- monoclinic Li<sub>5</sub>SbS<sub>4</sub> (P2<sub>1</sub>/m): DFT-r2SCAN calculated min. direct gap 0.50 eV
- tetragonal Be<sub>2</sub>SrP<sub>2</sub> (I4/mmm): HSEsol calculated min. direct gap 1.37 eV, D<sub>calc</sub> 3.40 g/cc
- rhombohedral BeK<sub>4</sub>N<sub>2</sub> (R-3m): r2SCAN+rVV10 calculated min. direct gap 1.05 eV
- orthorhombic FeMnO<sub>3</sub> (Pna2<sub>1</sub>): r2SCAN+U calculated min. direct gap 0.70 eV